* monoclinic La3Mg2Ni4 in C2/m, no. 12: r2SCAN meta-GGA V/N 21 Å³ per atom
* monoclinic MnAu6Al2 in C2/m, no. 12: r2SCAN meta-GGA V/N 17 Å³ per atom
* tetragonal C6H4MoN6O8Zn2 in I-42m, no. 121: r²SCAN+rVV10 V/N 16 Å³ per atom
* TaNbNiP in P21/m: r2SCAN meta-GGA V/N 14 Å³ per atom
* monoclinic Li2Cu2NpSe4 in C2/m, no. 12: r2SCAN meta-GGA V/N 21 Å³ per atom
* Mg2In3TiS8 in R-3m: r2SCAN meta-GGA V/N 22 Å³ per atom
* rhombohedral Ca6In5N in R-3c, no. 167: r2SCAN meta-GGA V/N 28 Å³ per atom
* triclinic KCu2RuBr8 in P-1, no. 2: r²SCAN+rVV10 V/N 28 Å³ per atom